According to PBE0-D3(BJ)//ωB97X-D3(BJ), electron attachment to an isolated SnH$_3$(OH) molecule with dissociation into neutral SnH$_3$ and the OH⁻ anion (remark: not checked against measurements) has a thermochemical threshold energy at 0 K of 2.12 eV.
According to PBE0-D3(BJ)//ωB97X-D3(BJ), the gas-phase ion-pair formation e⁻ + Sc(MeCp) → Sc⁺ + MeCp⁻ + e⁻ (remark: not checked against measurements) has a thermochemical threshold energy at 0 K of 8.46 eV.
According to PBE0-D3(BJ)//ωB97X-D3(BJ), the electron-induced dipolar dissociation of gaseous SnH$_2$(CO) into H⁻ and SnH(CO)⁺ (remark: not checked against measurements) has a thermochemical threshold energy at 0 K of 9.04 eV.
According to PBE0-D3(BJ)//ωB97X-D3(BJ), the gas-phase dissociative electron attachment e⁻ + GeCl3(NHtBu) → GeCl2(NHtBu) + Cl⁻ (remark: not checked against measurements) has a thermochemical threshold energy at 0 K of 0.25 eV.
According to r2SCAN-D4//ωB97X-D3(BJ), the gas-phase dissociative ionization e⁻ + Si(vinyl)F → SiF + C2H3⁺ + 2 e⁻ (remark: not checked against measurements) has a thermochemical threshold energy at 0 K of 12.19 eV.
According to B2GP-PLYP-D3(BJ)//ωB97X-D3(BJ), the gas-phase dissociative ionization e⁻ + Cu(allyl)2 → Cu(allyl) + allyl⁺ + 2 e⁻ (remark: not checked against measurements) has a thermochemical threshold energy at 0 K of 9.41 eV.
At the ωB97M-V//ωB97X-D3(BJ) level, electron-attachment-induced fragmentation of gaseous Nb(OH) into OH⁻ and a neutral niobium atom (remark: not checked against measurements) shows a thermochemical threshold energy at 0 K of 3.00 eV.
According to B2GP-PLYP-D3(BJ)//ωB97X-D3(BJ), the gas-phase ion-pair formation e⁻ + Cr(acac) → Cr⁺ + acac⁻ + e⁻ (acac: acetylacetonato) (remark: not checked against measurements) has a thermochemical threshold energy at 0 K of 7.57 eV.
At the PBE0-D3(BJ)//ωB97X-D3(BJ) level, the gas-phase dissociative electron attachment e⁻ + AlCl(NEtMe) → Al(NEtMe) + Cl⁻ (remark: not checked against measurements) shows a thermochemical threshold energy at 0 K of -0.09 eV.
At the PBE0-D3(BJ)//ωB97X-D3(BJ) level, the gas-phase dissociative ionization e⁻ + AlMe2(Me-amd) → AlMe2 + Me-amd⁺ (rearranged) + 2 e⁻ (Me-amd: N,N'-dimethylacetamidinato) (remark: not checked against measurements) shows a thermochemical threshold energy at 0 K of 13.15 eV.
At the CCSD(T)//ωB97X-D3(BJ) level, the gas-phase dissociative electron attachment e⁻ + SnCl(OH) → SnCl⁻ + OH (remark: not checked against measurements) shows a thermochemical threshold energy at 0 K of 2.68 eV.
According to CCSD(T)//ωB97X-D3(BJ), the dissociative (e,2e) ionization of gas-phase Rh(CO)(PH$_3$) to CO⁺ and neutral Rh(PH$_3$) (remark: not checked against measurements) has a thermochemical threshold energy at 0 K of 15.76 eV.
At the B2GP-PLYP-D3(BJ)//ωB97X-D3(BJ) level, the gas-phase reaction e + MoF$_3$Cl$_3$ → MoF$_2$Cl$_3$ + F⁺ + 2e (remark: not checked against measurements) shows a thermochemical threshold energy at 0 K of 20.54 eV.
At the PBE0-D3(BJ)//ωB97X-D3(BJ) level, the gas-phase dissociative ionization e⁻ + Ga(O2CH) → Ga⁺ + O2CH + 2 e⁻ (remark: not checked against measurements) shows a thermochemical threshold energy at 0 K of 10.65 eV.
According to CCSD(T)//ωB97X-D3(BJ), the electron-induced dipolar dissociation of gaseous PtBr(CO)$_2$ into Br⁻ and Pt(CO)$_2$⁺ (remark: not checked against measurements) has a thermochemical threshold energy at 0 K of 7.33 eV.
According to r2SCAN-D4//ωB97X-D3(BJ), the gas-phase dissociative ionization e⁻ + Ag(MeCp) → Ag⁺ + MeCp + 2 e⁻ (remark: not checked against measurements) has a thermochemical threshold energy at 0 K of 9.16 eV.
According to ωB97M-V//ωB97X-D3(BJ), the gas-phase dissociative electron attachment e⁻ + 2-C4F8 → CF3CFCCF3 + F⁻ (parent molecule: (E)-octafluoro-2-butene) (remark: not checked against measurements) has a thermochemical threshold energy at 0 K of 1.79 eV.
At the B2GP-PLYP-D3(BJ)//ωB97X-D3(BJ) level, the gas-phase dissociative ionization e⁻ + Sn(tBu)(NMe2)3 → Sn(NMe2)3 + tBu⁺ + 2 e⁻ (remark: not checked against measurements) shows a thermochemical threshold energy at 0 K of 8.95 eV.
According to PBE0-D3(BJ)//ωB97X-D3(BJ), e + TeO$_2$F → F + TeO$_2$+ + 2e (dissociative ionization, gas phase) (remark: not checked against measurements) has a thermochemical threshold energy at 0 K of 13.21 eV.
According to ωB97M-V//ωB97X-D3(BJ), the gas-phase dissociative ionization e⁻ + CH3CCl3 → CCl3CH2 + H⁺ + 2 e⁻ (parent molecule: 1,1,1-trichloroethane) has a thermochemical threshold energy at 0 K of 17.84 eV.
According to r2SCAN-D4//ωB97X-D3(BJ), the gas-phase ion-pair formation e⁻ + Zr(OMe)3(SMe) → Zr(OMe)3⁺ + SMe⁻ + e⁻ (remark: not checked against measurements) has a thermochemical threshold energy at 0 K of 7.71 eV.
According to r2SCAN-D4//ωB97X-D3(BJ), the gas-phase dissociative electron attachment e⁻ + RuCp(SiH3)(CO) → RuCp(CO) + SiH3⁻ (remark: not checked against measurements) has a thermochemical threshold energy at 0 K of 2.12 eV.
According to B2GP-PLYP-D3(BJ)//ωB97X-D3(BJ), the process BaF(g) + e⁻ → Ba⁺(g) + F(g) + 2e⁻ (remark: not checked against measurements) has a thermochemical threshold energy at 0 K of 11.03 eV.
According to ωB97M-V//ωB97X-D3(BJ), the gas-phase dissociative ionization e⁻ + GaCl2(dmae) → GaCl(dmae) + Cl⁺ + 2 e⁻ (dmae: 2-dimethylaminoethoxo) (remark: not checked against measurements) has a thermochemical threshold energy at 0 K of 17.55 eV.
According to CCSD(T)//ωB97X-D3(BJ), the gas-phase dissociative electron attachment e⁻ + GaH2(OMe) → GaH2⁻ + OCH3 (remark: not checked against measurements) has a thermochemical threshold energy at 0 K of 2.94 eV.
At the B2GP-PLYP-D3(BJ)//ωB97X-D3(BJ) level, the gas-phase dissociative ionization e⁻ + SiMe3Br → SiMe2Br + CH3⁺ + 2 e⁻ (remark: not checked against measurements) shows a thermochemical threshold energy at 0 K of 13.60 eV.
At the B2GP-PLYP-D3(BJ)//ωB97X-D3(BJ) level, the AlCl2 + O⁺ + 2e⁻ channel in the electron ionization of gas-phase AlOCl2 (remark: not checked against measurements) shows a thermochemical threshold energy at 0 K of 18.14 eV.
According to B2GP-PLYP-D3(BJ)//ωB97X-D3(BJ), the electron-induced dipolar dissociation of gaseous WOCl$_4$ into Cl⁻ and WOCl$_3$⁺ (remark: not checked against measurements) has a thermochemical threshold energy at 0 K of 7.36 eV.
At the CCSD(T)//ωB97X-D3(BJ) level, the gas-phase dissociative ionization e⁻ + tBuCHO → (CH3)3CCO⁺ + H + 2 e⁻ (parent molecule: 2,2-dimethylpropanal) shows a thermochemical threshold energy at 0 K of 10.22 eV.
According to ωB97M-V//ωB97X-D3(BJ), the gas-phase dissociative ionization e⁻ + ZnCl(OtBu) → Zn(OtBu)⁺ + Cl + 2 e⁻ (remark: not checked against measurements) has a thermochemical threshold energy at 0 K of 12.53 eV.
At the B2GP-PLYP-D3(BJ)//ωB97X-D3(BJ) level, the process NiBr(g) + e⁻ → Ni⁺(g) + Br(g) + 2e⁻ (remark: not checked against measurements; includes a large, rough spin-orbit shift) shows a thermochemical threshold energy at 0 K of 11.03 eV.
At the PBE0-D3(BJ)//ωB97X-D3(BJ) level, dissociative electron capture by BiH yielding Bi⁻ + H in the gas phase (remark: not checked against measurements) shows a thermochemical threshold energy at 0 K of 1.06 eV.